Calculated properties

With HSE06, we obtain for NiGeF6 [R-3, No. 148] a theoretical min. direct gap of 6.38 eV and a theoretical band gap including spin-orbit coupling of 6.36 eV.
With r²SCAN+rVV10, we obtain for Ba6Mg23 [Fm-3m, No. 225] (remark: the magnetic order is undecided) a magnetization M of 0.03 μB/atom.
Calculations on Sr5Bi3O12 (110) [P-1, No. 2] with r2SCAN yield an electron work function of 3.85 eV.
With r2SCAN, we obtain for La3Ru [Pnma] a cell volume per atom of 31.1 A^3/atom.
Calculations on Ba5BiIr4O18 [P1] with r²SCANh yield a theoretical min. direct gap of 1.65 eV, a density ρ of 7.41 g/cm^3 and a formation energy with respect to competing phases of 28 meV/atom.
Calculations on Ge5Se6 [C2/m, No. 12] with r²SCAN+rVV10 yield a cell volume per atom of 22.3 A^3/atom.
With r²SCAN+rVV10, we obtain for Ba3AsP2 [P-62m, No. 189] a density ρ of 4.46 g/cm^3, a formation energy with respect to competing phases of 24 meV/atom and a cohesive energy (E_coh) of 4.06 eV per atom.
With r2SCAN, we obtain for Mg32Pt16AlSn15 [Fmm2, No. 42] a formation energy per atom of -0.61 eV per atom.
With r²SCAN+rVV10, we obtain for Rb2CdSnTe4 [I-42m, No. 121] a density ρ of 5.28 g/cm^3, a formation energy with respect to competing phases of -34 meV/atom and a cohesive energy (E_coh) of 2.86 eV per atom.
Calculations on Ca4Au3Ga [Pmm2, No. 25] with r2SCAN yield a density ρ of 6.73 g/cm^3, a formation energy with respect to competing phases of 25 meV/atom, a cohesive energy (E_coh) of 3.43 eV per atom and a N(EF) of 0.63 per eV per atom.
Calculations on Hf3As [C2/c] with r2SCAN yield a magnetization M of 0.00 μB/atom.
With r2SCAN, we obtain for Na2Zn2C12O12·2H2O [P2_1/c, No. 14] an incompressibility of 48 GPa.
Calculations on VPd15B8 [Cm, No. 8] with LDA yield a magnetization M of 0.00 μB/atom.
With r²SCAN+rVV10, we obtain for GaSiO3 [P21] a cell volume per atom of 14.3 A^3/atom.
With r2SCAN, we obtain for CaSnO3 [C2/m, No. 12] a density ρ of 4.55 g/cm^3, a formation energy with respect to competing phases of 150 meV/atom and a cohesive energy (E_coh) of 5.12 eV per atom. Measurements on CaSnO3 (perovskite type, Pnma) find a density of 5.572 g/cm³ (X-ray cell volume).
With r2SCAN, we obtain for the (130) surface of Hf3ZnN [Cmcm] (remark: on (130), with the saddle 0.31 eV below the gas) a H2 dissociation barrier starting from the gas-phase molecule at the r2SCAN level of 0 eV.
With r2SCAN, we obtain for a neutral Sr vacancy in Sr2Pd2In [C2/c] a change in net spin moment caused by a single vacancy of 0.00 μB.
Calculations on Sr2Pt2Si [C2/c, No. 15] with r²SCAN+rVV10 yield a formation energy per atom of -0.94 eV per atom.
With vdW-DF-cx, we obtain for Ta2CSe2 (0001) [P-3m1, No. 164] an electron work function of 4.98 eV.
With r2SCAN, we obtain for Cu2GaBSe4 [I-4] a magnetization M of 0.00 μB/atom.
Calculations on TlYTe2 [R-3m, No. 166] with r²SCAN+rVV10 yield a density ρ of 6.65 g/cm^3, a formation energy with respect to competing phases of -54 meV/atom and a cohesive energy (E_coh) of 4.15 eV per atom. Experimentally, it has a density of 6.49 g/cm³ (α-NaFeO2 type, X-ray density).
Calculations on HfTa2Te6 [C2/m] with r²SCAN+rVV10, harmonic yield a frequency of the lowest-lying optic mode at the Brillouin-zone centre (r²SCAN, imaginary taken as negative) of 36 cm-1, a r2SCAN maximum zone-center phonon frequency without the nonanalytic correction of 206 cm-1, a minimum r2SCAN phonon frequency at cell-doubling zone-boundary points (negative if imaginary) of 19 cm-1, a phonon ω_min (r2SCAN, negative if imaginary, else 0) of 0 cm-1, a r²SCAN maximum phonon frequency ω_max of 211 cm-1 and a ⟨ωph⟩ (r2SCAN) of 113 cm-1.
With r2SCAN, we obtain for NaErTi2O6 [Pmn21] a modulus of rigidity of 88 GPa and a Young's modulus of 227 GPa.
With HSE06, we obtain for orthorhombic BiTaO4 a formation energy per atom of -2.26 eV per atom.
With r2SCAN, we obtain for Cu7Sb (100) [P2_1/m, No. 11] a specific surface energy of 0.40 J/m².
With r²SCAN+rVV10, we obtain for Nd4Cu3Bi8 [P-4m2, No. 115] a formation energy per atom of -0.63 eV per atom.
Calculations on ThNi5 [P6/mmm] with r2SCAN yield a density ρ of 10.63 g/cm^3, a formation energy with respect to competing phases of -56 meV/atom, a cohesive energy (E_coh) of 5.21 eV per atom and a N(EF) of 0.78 per eV per atom.
Calculations on HfNiBi [Pmma, No. 51] with r2SCAN yield an average formation energy E_f for a vacancy set of 1.81 eV.
Calculations on Ag2Cr2O7 [P-1, No. 2] with r2SCAN yield an incompressibility of 44 GPa.
Calculations on double perovskite Ca3ReO6 with r2SCAN (remark: the magnetic order is undecided) yield a magnetization M of 0.00 μB/atom.
With PBEsol, we obtain for Pt2Si (213) [I4/mmm, No. 139] a specific surface energy of 1.65 J/m².
With r2SCAN, we obtain for Rb2Cd2TeO6 [C2/m, No. 12] a formation energy per atom of -1.47 eV per atom.